Calculated properties

Within HSE06, trigonal As2 B1 Ga1 (space group #156) is found to have a calculated band gap of 0.81 eV.
monoclinic Ag1 Mg1 O6 Se2 (space group #12) (+2.4% strain along the [100] axis, no transverse cell relaxation) was studied in r2SCAN, where its calculated band gap equals 0.00 eV.
CsRbMg2As2 (space group P4mm) was studied in WC, where its calculated band gap equals 1.02 eV.
monoclinic Ba1 Cs2 Sn2 Te4 (space group #12) was studied in DD-RSH-CAM, where its calculated band gap equals 1.28 eV.
hexagonal Mo2 P3 (space group #187) (under biaxial strain of +1.5% in the (0001) plane) was studied in OFR2, where its calculated band gap equals 0.00 eV.
Within OFR2, cubic Al1 Cu1 Mg1 Pt1 (space group #216) is found to have a calculated band gap of 0.00 eV.
rhombohedral ordered In0.2Al0.8P (space group #160) (under biaxial strain of +1% in the (0001) plane) was studied in M05-2X, where its calculated band gap equals 3.92 eV.
Within HSE06, cubic Al1 La2 Mg1 (space group #225) (constrained to the MgY2Al lattice) is found to have a calculated band gap of 0.00 eV.